Computed values

| crystal | method | remark | result |
|---|---|---|---|
| largely disordered SrTa on top of Al2O3 | r2SCAN with HSE06 band edges | a learned potential made the glass; doubtful | barrier height Φ_Bp 5.177 eV |
| vertical ZrSe2/In2Se3-tet heterostructure of monolayers | r2SCAN+rVV10 | - | interlayer binding energy per unit area 12.79 meV/Å^2; interlayer distance d 3.441 Å; interface dipole 0.08 eV |
| junction between Al0.3125Ga0.6875N and GaN, (0001) orientation, at the in-plane lattice constant of AlN | HSE06+SOC | - | CBM of GaN relative to Al0.3125Ga0.6875N -0.369 eV; calculated bandgap of Al0.3125Ga0.6875N 3.965 eV; calculated bandgap of GaN 3.325 eV |
| W(110) in contact with BeAl2O4(101) | r2SCAN+rVV10 | this method failed a lab check: a work of adhesion's change between two substrates | ideal work of separation 2.14 J m-2; work of adhesion (lesser of the work of separation and twice the metal surface energy) 2.14 J m-2; contact angle θ 117 ° |